First-principles data

When a recoiling Ga atom in GaP (space group F-43m) (bonded to 4 P, 144-atom cell at 0 K, kicked along [-1 0.15 0.55], 46° from pointing at a bonded neighbour, on a line that passes 1.1 Å from the P atom 4.4 Å ahead, one trajectory after a recoil of 27.1 eV) is calculated with r2SCAN molecular dynamics, the distance of the struck atom from its site (at 58.31 fs) is 3.43 Å, the distance of the struck atom from its site (at 85.65 fs) is 3.99 Å, the distance of the struck atom from its site (at 130.96 fs) is 4.89 Å, the distance of the struck atom from its site (at 196.35 fs) is 5.95 Å, the distance of the struck atom from its site (at 293.5 fs) is 6.14 Å and the distance of the struck atom from its site (at 436.8 fs) is 6.57 Å.
We ran r2SCAN molecular dynamics on a recoiling Ga atom in ordered In₀.₅Ga₀.₅As (ZB with CuAu ordering, 4 As nearest neighbours, 144-atom cell, 0 K, PKA direction [0.33 -1 -0.5], 25° off the nearest-neighbour bond, straight-line miss distance 1.0 Å at the As atom 2.3 Å ahead, single run at 11.9 eV) and found that its distance of the struck atom from its site (at 57.13 fs) is 1.86 Å, its distance of the struck atom from its site (at 90.4 fs) is 2.53 Å, its distance of the struck atom from its site (at 131.74 fs) is 2.80 Å, its distance of the struck atom from its site (at 199.24 fs) is 2.61 Å, its distance of the struck atom from its site (at 290.06 fs) is 2.58 Å and its distance of the struck atom from its site (at 436.63 fs) is 2.53 Å.
When a recoiling Se atom in WSe₂ (2H, PKA with 3 W neighbours, 150 atoms, T = 0 K, r2SCAN+rVV10 lattice, ≈3° from the reverse of one bond vector, 98° from the closest bond vector, θ_c = 133°, passing 2.3 Å from the Se atom 3.0 Å ahead, one run with E_PKA = 10.9 eV) is calculated with r2SCAN molecular dynamics, the distance of the struck atom from its site (at 61.47 fs) is 2.37 Å, the distance of the struck atom from its site (at 95.54 fs) is 2.98 Å, the distance of the struck atom from its site (at 140.54 fs) is 3.19 Å, the distance of the struck atom from its site (at 208.04 fs) is 3.78 Å, the distance of the struck atom from its site (at 313.04 fs) is 4.71 Å and the distance of the struck atom from its site (at 463.04 fs) is 5.28 Å.
We ran r2SCAN molecular dynamics on a recoiling O atom in InGaZnO4 (layered, Ga/Zn-ordered structure, axes b < a < c, bonded to 3 In and 1 Zn, 182-atom cell at 0 K, kicked about 3° off [010], 43° from pointing at a bonded neighbour, on a line that passes 0.2 Å from the O atom 3.3 Å ahead, one trajectory after a recoil of 14.3 eV) (remark: may be off, as a trajectory didn't conserve energy well) and found that its distance of the struck atom from its site (at 313.12 fs) is 4.03 Å and its distance of the struck atom from its site (at 470.62 fs) is 3.63 Å.